Simulation summary

When the Cu$_{Ga}^{0}$ defect in LaCuZnGa$_{2}$ in I$\bar{4}$m2 (relative to the pure elements, supercell of 25 atoms) is calculated with PBEsol, the formation energy E$_{f}$ is 1.08 eV.

We ran r2SCAN+rVV10 on a neutral H interstitial in TiPtSe3Te in P3m1 (24-atom cell, from the pure elements) (remark: doubtful: it includes the strain energy of another functional's geometry) and found that its formation energy E$_{f}$ is 0.88 eV.

We ran r2SCAN+D4+SOC on a neutral S vacancy in Ga2SSe2 in I41md (30-atom cell, from the pure elements) (remark: doubtful: it includes the strain energy of another functional's geometry) and found that its formation energy E$_{f}$ is 2.84 eV.

When a neutral Pr vacancy in PrCoGe in P4/nmm (24-atom cell, from the pure elements) is calculated with PET-OMat-S (machine-learned potential), the formation energy E$_{f}$ is 2.79 eV.

When the Ti$_{Sn}^{0}$ defect in Ti$_{2}$Sn in I4/mmm (27-atom cell, Sn-rich growth conditions) is calculated with r2SCAN, the formation energy E$_{f}$ is 1.32 eV.

We ran r2SCAN on the Vac$_{In}^{0}$ defect (site 1 of 2) in NaScIn$_{2}$Cl$_{6}$ in R3 (relative to the pure elements, supercell of 30 atoms) and found that its formation energy E$_{f}$ is 1.60 eV.

We ran HSE06 on the Sb$_{i}^{0}$ defect in Ga$_{6}$AlAs$_{6}$Sb in R3m (relative to the pure elements, supercell of 42 atoms) (remark: doubtful: it includes the strain energy of another functional's geometry) and found that its formation energy E$_{f}$ is 4.49 eV.

When the Ga$_{i}^{0}$ defect in Hf$_{10}$Ga$_{6}$C in P$\bar{3}$1m (relative to the pure elements, supercell of 34 atoms) is calculated with PBEsol, the formation energy E$_{f}$ is 0.57 eV.

When the Vac$_{Zr}^{0}$ defect in Hf$_{2}$Zr$_{2}$SnSe$_{10}$ in P$\bar{3}$m1 (relative to the pure elements, supercell of 45 atoms) is calculated with LDA (remark: doubtful: it includes the strain energy of another functional's geometry), the formation energy E$_{f}$ is 7.69 eV.

We ran r2SCAN+SOC on a neutral N interstitial in Ta3TiC2Sn2 in P3m1 (32-atom cell, from the pure elements) and found that its formation energy E$_{f}$ is 1.26 eV.

When the Vac$_{C}^{0}$ defect in TiCrAlC in P$\bar{6}$m2 (relative to the pure elements, supercell of 32 atoms) is calculated with r2SCAN (remark: doubtful: the cells may be in different spin or electronic states, so their differences needn't come from the stated change), the formation energy E$_{f}$ is 1.17 eV.

We ran r2SCAN on the Vac$_{O}^{0}$ defect in potassium dithiomolybdate (K$_{2}$MoO$_{2}$S$_{2}$) in C2/c (relative to the pure elements, supercell of 28 atoms) and found that its formation energy E$_{f}$ is 4.65 eV.

When the W$_{Ta}^{0}$ defect (site 1 of 3) in Ta$_{3}$NbW$_{2}$Ru$_{2}$ in Pmm2 (relative to the pure elements, supercell of 32 atoms) is calculated with HSE06 (remark: doubtful: it includes the strain energy of another functional's geometry), the formation energy E$_{f}$ is 1.12 eV.

We ran r2SCAN on the Au$_{Ni}^{0}$ defect in NiAu$_{4}$Cu$_{2}$ in I4/mmm (relative to the pure elements, supercell of 28 atoms) and found that its formation energy E$_{f}$ is 0.14 eV.

When the Vac$_{Si}^{0}$ defect (site 2 of 5) in Ge$_{5}$Si$_{7}$ in P2 (48-atom cell, Ge-rich growth conditions) is calculated with WC (remark: doubtful: it includes the strain energy of another functional's geometry), the formation energy E$_{f}$ is 2.98 eV.

We ran PBEsol on the I$_{i}^{0}$ defect in Y$_{6}$RuI$_{10}$ in P$\bar{1}$ (relative to the pure elements, supercell of 34 atoms) (remark: doubtful) and found that its formation energy E$_{f}$ is -0.70 eV.

When a neutral Y vacancy in Y4Sn3 in I-43d (28-atom cell, Y-rich) is calculated with BEEF-vdW (remark: doubtful: it includes the strain energy of another functional's geometry), the formation energy E$_{f}$ is 2.74 eV.

We ran PET-MAD-S 1.6 (machine-learned potential) on the Vac$_{Te}^{0}$ defect (next to 2 Cd and 2 Hg) in CdHg$_{2}$SeTe$_{2}$ in Imm2 (relative to the pure elements, supercell of 30 atoms) and found that its formation energy E$_{f}$ is 1.86 eV.

When the Sb$_{i}^{0}$ defect in Au$_{5}$SiSb in P4/mmm (relative to the pure elements, supercell of 28 atoms) is calculated with HSE06 (remark: doubtful: it includes the strain energy of another functional's geometry), the formation energy E$_{f}$ is 2.42 eV.

When the Vac$_{Y}^{0}$ defect in MgYPd$_{2}$ in P4/mmm (relative to the pure elements, supercell of 32 atoms) is calculated with PBEsol, the formation energy E$_{f}$ is 2.48 eV.

We ran optPBE-vdW on a neutral Mg interstitial in Mg3Y3PdCuAl in P3 (27-atom cell, from the pure elements) (remark: doubtful: it includes the strain energy of another functional's geometry) and found that its formation energy E$_{f}$ is 1.61 eV.

When the Vac$_{Ga}^{0}$ defect (site 6 of 7) in Ga$_{7}$PAs$_{6}$ in Cm (relative to the pure elements, supercell of 42 atoms) is calculated with r2SCAN (remark: doubtful), the formation energy E$_{f}$ is 3.60 eV.

We ran PBEsol on the B$_{i}^{0}$ defect in B2 CaPd (32-atom cell, Ca-rich growth conditions) and found that its formation energy E$_{f}$ is 1.51 eV.

We ran r2SCAN on the Vac$_{Sn}^{0}$ defect in Ba$_{4}$CaSn$_{3}$O$_{12}$ in Im$\bar{3}$m (relative to the pure elements, supercell of 40 atoms) (remark: doubtful: it includes the strain energy of another functional's geometry) and found that its formation energy E$_{f}$ is 13.00 eV.

When the In$_{Ga}^{0}$ defect (site 3 of 3) in InGa$_{3}$AlN$_{5}$ in R3m (relative to the pure elements, supercell of 40 atoms) is calculated with PBEsol, the formation energy E$_{f}$ is 1.53 eV.

When the Ag$_{Se}^{0}$ defect in silver aluminum selenide (AgAlSe$_{2}$) in P$\bar{4}$m2 (relative to the pure elements, supercell of 32 atoms) is calculated with HSE06, the formation energy E$_{f}$ is 3.73 eV.

We ran PET-OMat-S+D3(BJ) (machine-learned potential) on a neutral Sb-on-P antisite (site 2 of 3) in Ga7P3As2Sb2 in Cm (42-atom cell, from the pure elements) and found that its formation energy E$_{f}$ is 0.55 eV.

When the Nb$_{Zr}^{0}$ defect in ZrNb$_{2}$N$_{3}$ in R32 (relative to the pure elements, supercell of 48 atoms) is calculated with r2SCAN+D3(BJ)-ATM+SOC (remark: doubtful: it includes the strain energy of another functional's geometry), the formation energy E$_{f}$ is 1.11 eV.

We ran PBEsol on a neutral Bi vacancy (next to 3 Au and 3 Cu) in AuCu3Sn2Bi2 in P3m1 (32-atom cell, from the pure elements) and found that its formation energy E$_{f}$ is 1.25 eV.

When the Vac$_{Al}^{0}$ defect (11-fold site) in Ir$_{2}$CoAl$_{4}$ in R$\bar{3}$m (relative to the pure elements, supercell of 28 atoms) is calculated with r2SCAN, the formation energy E$_{f}$ is 3.79 eV.

We ran PET-MAD-S 1.6 (machine-learned potential) on the N$_{i}^{0}$ defect in Sr$_{2}$MgZn$_{4}$Si$_{3}$ in P$\bar{4}$m2 (relative to the pure elements, supercell of 30 atoms) and found that its formation energy E$_{f}$ is -0.38 eV.

We ran SOGGA11 on a neutral C vacancy in KBC4N4 in I41/a (40-atom cell, from the pure elements) (remark: doubtful: it includes the strain energy of another functional's geometry) and found that its formation energy E$_{f}$ is 2.33 eV.